Calculated properties

a 5-layer stack of WSe2 in AbA CaC AcA BaB AbA stacking (stacking listed bottom to top, anions in uppercase) was studied in DFT-LDA (remark: not checked against measurements), where its cell parameter a (kept at the isolated-layer value) equals 3.252 angstrom, its electrostatic potential step Δφ across the slab (vacuum above minus below) equals 131.5 mV and its OOP 2D polarization (positive when pointing up) equals 1.164 pC/m.

Within DFT-LDA, a 5-layer stack of BN in Ab Bc Ca Ab Bc stacking (sites lettered from the bottom, anions in capitals) (remark: not checked against measurements) is found to have a cell parameter a (kept at the isolated-layer value) of 2.489 angstrom, an electrostatic potential step Δφ across the slab (vacuum above minus below) of 594.2 mV and an OOP 2D polarization (positive when pointing up) of 5.261 pC/m.

Within optB86b-vdW, a 5-layer stack of WS2 in AbA BcB CaC AcA BaB stacking (stacking listed bottom to top, anions in uppercase) (remark: not checked against measurements) is found to have a cell parameter a (kept at the isolated-layer value) of 3.168 angstrom, an interlayer binding energy per interface of 25.18 meV/Å², an electrostatic potential step Δφ across the slab (vacuum above minus below) of -57.8 mV and an OOP 2D polarization (positive when pointing up) of -0.512 pC/m.